Computed values

Within GGA-PBEsol, a neutral P-on-As antisite in Al₃PAsSb (C222) (pure-element reservoirs, 72-atom supercell) is found to have a formation enthalpy of -0.19 eV.

Within PET-OMat-S (machine-learned potential), MnPd5 (C2/m) (remark: not the ground state) is found to have an arithmetic mean of the Voigt and Reuss shear moduli of 48.23 GPa, a Young's modulus (Voigt–Reuss–Hill average) of 127.5 GPa, a maximum zone-centre phonon frequency ω_max of the modelled cell of 212.1 cm^-1, a νH of 0.322, a polycrystalline longitudinal elastic wave velocity vl of 4.140 km/s and a transverse wave speed cT in a polycrystalline solid of 2.120 km/s.

PdPtGe (I4̄m2) was studied in rMS-RPBEl, where its electronic DOS in a window of about ±0.2 eV centered on the Fermi energy equals 0.274 states/eV per atom and its mean magnitude of the group velocity on the Fermi surface equals 9.824 10⁵ m/s.

The (110) surface of Sc₂ZrCo₃ (P4/mmm) (8.8 Å slab) was studied in r²SCAN, where its surface energy σ equals 1.96 J m⁻².